Computed values

At the rev-vdW-DF2 level, HCOOH(ads) on O-precovered Ru(0001) with an O areal density of 11.8 × 10^14 cm⁻² (1.02 nm² of surface per periodic cell) shows a net Bader charge on the adsorbate of 0.08 e, a work function change on adsorption of -0.82 eV and a highest harmonic wavenumber of the adsorbate of 3342 cm-1. According to rev-vdW-DF2, BHOH adsorbed on the Mo (110) facet has a net Bader charge on the adsorbate of -0.50 e, a work function change on adsorption (one adsorbate per 1.12 nm²) of 0.01 eV and a highest harmonic wavenumber of the adsorbate of 3659 cm-1.